Computed values

formula, space group, functional, calculated band gap [eV]
Hf2Ir6H, Fm-3m, DFT (r2SCAN), 0.0